Calculated properties

Crystal; Method; Remark; Result; experimental value
I-4 Ni3P(101)/P42/mnm MgTa2O6(100); r2SCAN+rVV10; this method failed a lab check: work of separation; work of separation 0.942 J/m²; -
bilayer with YOI on top of BiOBr; r2SCAN+rVV10 with HSE06 band edges; this method failed a lab check: barrier for holes; hole barrier from the lower sheet into the upper -1.10 eV; -
Fm-3m Pt(111)/Pm-3m NdHg(111); r2SCAN+rVV10; -; "work of separation 3.77 J/m²; shortest distance across 2.77 Å; contact potential 3.13 eV"; -
I4/mcm Mo2B(211)/Fm-3m Au(100); r2SCAN+rVV10; -; "work of separation 3.22 J/m²; shortest distance across 2.14 Å; contact potential -0.424 eV"; -
I4/mmm NbPd3(001) contact to C2/c Bi2Se3O10(100); r2SCAN+rVV10 with HSE06 band edges; this method failed a lab check: a barrier's change between two metals on one substrate; "electron barrier 1.66 eV; hole barrier 3.03 eV"; -
P-3m1 Mg3Nb6O11(11-20)/F-43m CdSe(110); r2SCAN+rVV10; -; "work of separation 1.38 J/m²; shortest distance across 2.11 Å; interface dipole -0.487 eV"; -
I-42d CuGaS2(110)/P21/m PbTi3O7(100) interface; r2SCAN+rVV10 with HSE06 band edges; -; "valence offset (film less substrate) 0.911 eV; conduction offset (film less substrate) -0.192 eV"; -
P31c Ge3N4(10-10)/Pm-3m SrTiO3(100); r2SCAN+rVV10; -; "work of separation 1.88 J/m²; shortest distance across 1.77 Å; interface dipole 0.683 eV"; -
P63/mmc Cr2AlC(0001) on R-3m RbTmO2(0001), fit 3; r2SCAN+rVV10 with HSE06 band edges; "this method failed a lab check: a barrier's change between two metals on one substrate; 4f levels left out"; "electron barrier 4.38 eV; hole barrier 0.741 eV"; -
R-3m PtCoO2(01-12)/I4/mmm Bi2O2Se(101); r2SCAN+rVV10; this method failed a lab check: work of separation; work of separation 1.06 J/m²; -
InW on amorphous ZrO2; r2SCAN; a learned potential made the glass; "work function of the parted electrode 4.22 eV; unrelaxed work of separation 0.685 J/m²"; -
I-42m Zr3GeO8(001)/P21 HfZrO4(001) [ferroelectric hafnia (100)]; r2SCAN+rVV10; -; "work of separation 3.41 J/m²; shortest distance across 2.14 Å; interface dipole -0.144 eV"; -
Fm-3m SnTe(110)/I-42d CuGaSe2(110) interface; r2SCAN+rVV10 with HSE06 band edges; -; "valence offset (film less substrate) 0.720 eV; conduction offset (film less substrate) -0.390 eV"; -
P63/mmc BN(0001)/F-43m YNiBi(110) interface; r2SCAN+rVV10 with HSE06 band edges; -; "valence offset (film less substrate) -3.69 eV; conduction offset (film less substrate) 1.60 eV"; -
junction between InxAl1−xP (x = 0.6875) and GaAs1−xSbx (x = 0.1875) on a (001) In0.6875Al0.3125P substrate; HSE06 + SOC; -; "electron barrier from the first layer into the second -0.379 eV; hole barrier from the first layer into the second -0.820 eV; computed first layer's gap 2.10 eV; computed second layer's gap 0.902 eV"; -
I4/mmm Sr4P2O(001)/Fm-3m Li2Te(110), lattice match 2; r2SCAN+rVV10; -; "work of separation 0.576 J/m²; shortest distance across 2.48 Å; interface dipole -0.116 eV"; -
R3m BaTiO3(11-20)/P42/mnm GeO2(110); r2SCAN+rVV10; -; "work of separation 0.725 J/m²; shortest distance across 1.79 Å; interface dipole -1.75 eV"; -
Ta(100) contact to ML BiOCl; r2SCAN+rVV10 with HSE06 band edges; this method failed a lab check: a barrier's change between two contacts, against spectra; hole barrier 4.17 eV; -
Al0.1875Ga0.8125N/In0.125Ga0.875N on In0.125Ga0.875N(0001); HSE06 + SOC; -; "electron barrier from the first layer into the second -0.489 eV; computed first layer's gap 3.35 eV; computed second layer's gap 2.69 eV"; -
Fm-3m Al(111)/P63/mmc MnBi(10-10), lattice match 2; r2SCAN+rVV10; -; "work of separation 0.866 J/m²; shortest distance across 2.67 Å; contact potential -0.206 eV"; -
C2/m Nb6C5(11-1)/C2/m CuAl(001); r2SCAN+rVV10; -; "work of separation 3.58 J/m²; shortest distance across 1.96 Å; contact potential -0.842 eV"; -
Fm-3m Pb(111) on Pm-3m TiIr3(111), fit 2; r2SCAN+rVV10; -; "work of separation 2.49 J/m²; shortest distance across 2.67 Å; contact potential -1.45 eV"; -
GaS on ZrNCl; r2SCAN+rVV10; -; "binding energy 12.6 meV/Å²; spacing 3.38 Å; interface dipole 0.0467 eV"; -
Pm-3m YMg(100)/P63/mmc SrAgP(10-10); r2SCAN+rVV10; this method failed a lab check: work of separation; work of separation 1.65 J/m²; -
Fm-3m Au(110) on Im-3 IrAs3(110), fit 3; r2SCAN+rVV10; -; "shortest distance across 2.49 Å; interface dipole 0.490 eV"; -
P-4m2 InGaAs2(100) [zincblende (110)]/I-42d AgInS2(101); r2SCAN+rVV10; -; "work of separation 0.727 J/m²; shortest distance across 2.29 Å; interface dipole -0.665 eV"; -
Fm-3m Cu(111) contact to Pmmm KAuO2(011); r2SCAN+rVV10 with HSE06 band edges; this method failed a lab check: a barrier's change between two metals on one substrate; "electron barrier 0.912 eV; hole barrier 1.99 eV"; -
InOCl on GeS; HSE06 with r2SCAN's spin-orbit shift; -; "computed lower sheet's gap 2.38 eV; computed upper sheet's gap 4.25 eV"; -
Pm-3m ScPd3(111)/P63/mmc Ru(0001); r2SCAN+rVV10; -; "work of separation 4.51 J/m²; shortest distance across 2.76 Å; contact potential -0.550 eV"; -
Nb on top of Si(110); r2SCAN with HSE06 band edges; "this method failed a lab check: a barrier's change between two contacts on one III–V crystal; this method failed a lab check: a barrier's change between two nitrides or other such compounds on Si or Ge"; "electron barrier 0.323 eV; hole barrier 0.796 eV"; "Nb on Si: Schottky barrier for electrons 0.59 eV (n-type; contact is a silicide of the listed metal), Schottky barrier for holes 0.41 eV (p-type Si)"
P-4m2 AlGaAs2(100) [zincblende (110)]/Pm-3m SrTiO3(110); r2SCAN+rVV10; -; "work of separation 1.71 J/m²; shortest distance across 1.81 Å; interface dipole 1.31 eV"; -
bilayer with PtS2 on top of PdS2; r2SCAN+rVV10 with HSE06 band edges; this method failed a lab check: barrier for holes; hole barrier from the lower sheet into the upper 0.596 eV; -